Simulation summary

| formula | symmetry | system | method | result |
|---|---|---|---|---|
| β-acetonitrile (methyl cyanide) | - | external pressure of 2 GPa | HSE06+D3 | longest center-to-vertex distance in the N coordination polyhedron 1.154 Å; volumetric strain -12.68 % |
| GaInN₄SnZn | Amm2 | Cm atomic arrangement with 50% mixed pairs | HSE | calculated energy gap 0.3 eV |
| SnU | R3̄m | - | GGA-PBEsol | min. optical phonon freq. at Γ (imag. as negative) 60.22 cm⁻¹ |
| LaO₈Ta₂Y | P2 | - | r²SCAN | cell length a 5.216 Å; cell length b 5.604 Å; unit-cell parameter c 5.404 Å; ρ_calc 7.595 g/cm3; mean nearest-neighbour (NN) spacing 1.993 Å; β (conventional cell) 96.58 degrees |
| NiO₄V | P2/c | -2.25% uniaxial strain parallel to [010] | mBEEF | total magnetic moment per atom 0.2 μB per atom |
| K₄O₅W | I4 | -1% (110) biaxial strain | PBEsol+D3(BJ)-ATM | strain-induced change in total energy 0.946 meV/atom; mean biaxial stress (tension positive) -0.908 GPa |
| Cl₅H₆SeSi₂Ta | Cmc2₁ | - | rVV10 | calculated energy gap 2.4 eV |
| carbon diselenide (CSe₂) | P4₂/mnm | external pressure of 1 GPa | HSE06+D3 | volume 29 Å³/atom |